Computed values

Task: estimate the r2SCAN ΔSCF on r2SCAN+rVV10 geometries result for a surface Si atom (bonded to 3 Si, and to C of the adsorbate; 0.2 Å above the adsorbate-free surface's top heavy atom) beside intact adsorbed aniline on clean Si(111)(2×2), adatom–rest-atom model (coverage 0.65 per nm²) (remark: the real surface's full reconstruction is left out).
Answer: Si 2p3/2 BE (vs. E_vac of the adsorbate-free surface, one-point calibration to experiment) 104.45 eV, Si 2p3/2 binding energy shift relative to the substrate peak 0.38 eV, Si 2p3/2 XPS shift due to initial-state effects, measured from the substrate's own peak 0.49 eV and Si 2p3/2 final-state shift vs. the substrate line -0.11 eV

Q: What does r2SCAN ΔSCF on r2SCAN+rVV10 geometries give for a Si atom (bonded to 3 H and N; one of 3 alike) of intact adsorbed trisilylamine on uncovered (100) face of Si0.5Ge0.5, reconstructed into asymmetric dimers with primitive (2×2) periodicity (coverage 0.82 per nm²) (remark: its lab check passed, but had no case like this; one random arrangement of the alloy; at best metastable, as a reacted form is lower)?
A: The Si 2p3/2 BE (vs. E_vac of the adsorbate-free surface, one-point calibration to experiment) is 106.65 eV, the Si 2p3/2 binding energy shift relative to the substrate peak is 2.44 eV, the Si 2p3/2 XPS shift due to initial-state effects, measured from the substrate's own peak is 1.01 eV and the Si 2p3/2 final-state shift vs. the substrate line is 1.43 eV.

Task: estimate the r2SCAN ΔSCF on r2SCAN+rVV10 geometries result for a surface Si atom (bonded to 3 N, and to F of the adsorbate; 0.2 Å below the adsorbate-free surface's top heavy atom) beside reacted BF3 (split into BF2 (on N and Si) and F (on Si)) on bare (0001) β-Si3N4 (coverage 0.67 per nm²) (remark: its lab check passed, but had no case like this; the surface is metastable, as it has a lower form; other products may be lower).
Answer: Si 2p3/2 BE (vs. E_vac of the adsorbate-free surface, one-point calibration to experiment) 108.28 eV, Si 2p3/2 binding energy shift relative to the substrate peak 1.47 eV, Si 2p3/2 XPS shift due to initial-state effects, measured from the substrate's own peak 1.08 eV and Si 2p3/2 final-state shift vs. the substrate line 0.39 eV